Compound & Case & Method & max. bond angle C-Ge-N [degrees] \\
\hline
gaseous GeMe3(NHMe) & name: trimethyl(methylamino)germane & ωB97X-D3(BJ) & 112 \\